Computed values

When a surface Ru atom (bonded to H and 9 Ru, and to C of the adsorbate; level with the adsorbate-free surface's top heavy atom) beside intact adsorbed CH2 on uncovered (0001) face of ruthenium (adsorbed at a surface density of 0.99 × 10¹⁴ per cm²) is calculated with PBEsol ΔSCF on r2SCAN+rVV10 geometries, the core-level Ru 3d5/2 binding energy (from the Fermi level, calibrated to one measured line) is 279.82 eV and the core-level Ru 3d5/2 binding-energy shift (relative to the substrate's own line) is -0.17 eV. We ran PBEsol ΔSCF on r2SCAN+rVV10 geometries on a surface Ru atom (bonded to 6 Al and 4 Ru, and to N of the adsorbate; 0.3 Å above the adsorbate-free surface's top heavy atom; one of 2 alike) beside intact adsorbed Ti(NMe2)4 on clean (110) surface of RuAl (adsorbed at a surface density of 1.00 × 10¹⁴ per cm²) (remark: its lab check passed, but had no case like this; its calibration, in a metal, may not carry over) and found that its core-level Ru 3d5/2 binding energy (from the Fermi level, calibrated to one measured line) is 279.00 eV.